DFT results

r2SCAN0, of the electrons alone, at long wavelengths predicts that Sr3Sc4O9 (R3, rhombohedral) has a refractive index anisotropy (Δn) of 0.036 and an optical index n of 1.894. r²SCAN predicts that Nb5SiB2 (I4/mcm) has an rms Fermi velocity of 3.81 10⁵ m/s, an a-axis plasma frequency of 3.20 eV, a b-axis plasma energy ħω_p of 3.20 eV and a plasma frequency for light polarized along c of 2.95 eV. r²SCAN gives Fe3Ni13 (P-6m2, hexagonal) a ρ of 8.97 g/cm³, an E_compound − E_competing phases of 20 meV/atom, a cohesive energy E_c of 4.73 eV per atom and a DOS at E_F of 0.74 per eV per atom. r²SCAN predicts that NbFe3Ni12 (Im-3m, cubic) has a bulk modulus B_0 of 215 GPa.